Formula & Space group & Case & Theory & Isotropic on-site force constant of Ni [eV/Å²] \\
\hline
zinc-blende AlP & F-43m & interstitial Ni, neutral & GGA-PBEsol & 1.7 \\